Computed values

According to PBEsol ΔSCF on r²SCAN+rVV10 geometries, a surface Ni atom (bonded to 4 Si, and to Cl of the adsorbate; 0.2 Å above the adsorbate-free surface's top heavy atom) beside intact adsorbed SiH3Cl on bare NiSi (010) substrate (Pnma axes, b < a, c) (coverage 0.89 per nm²) (remark: its lab check passed, but had no case like this; the thin slab distorts; the surface is metastable, as it has a lower form; partly dissociated, with a bond stretched by over 18%; at best metastable, as a reacted form is lower) has an EB(Ni 2p3/2) − EB(substrate Ni 2p3/2) of -0.79 eV.